Simulation summary

Ba4CuGaN4 (space group Cmmm)
functional: optB86b-vdW
magnetic moment: 0.00 μB/atom